DFT results

Within r2SCAN+U, Ag5Cr2F12 (P-1) is found to have a magnetic moment of 0.3 μ_B/atom.

Within DFT-r2SCAN, SrZnSn2 (P21/m) is found to have a magnetic moment of 0.0 μ_B/atom.